Calculated properties

At the HSE06 level, the In_Si–Se_Si complex in diamond cubic Si (0 charge state, S = 1/2, near-C3v symmetry) (remark: probably depends on the cell's size) shows a spin population summed over all In atoms of 0.02 electrons, a spin population summed over all Se atoms of 0.03 electrons and a spin population summed over all Si atoms of 0.95 electrons.
According to HSE06, In on Zr's site in monoclinic ZrO2 [P21/c] (charge 0, spin 1/2, about C1 symmetry) (remark: a lower, rearranged state exists) has a spin population summed over all In atoms of 0.00 electrons, a spin population summed over all O atoms of 1.03 electrons and a spin population summed over all Zr atoms of -0.04 electrons.
At the r²SCAN on HSE06 geometries level, the Mg_In–Si_In complex in bixbyite In2O3 (defect charge +1, S = 1/2, In positions (6 × O, d_avg = 2.18 Å) and (6 × O, d_avg = 2.19 Å), ~C1 point symmetry) (remark: a lower, rearranged state exists) shows a spin population summed over all In atoms of -0.02 electrons, a spin population summed over all Mg atoms of -0.01 electrons, a spin population summed over all O atoms of 1.03 electrons and a spin population summed over all Si atoms of -0.01 electrons.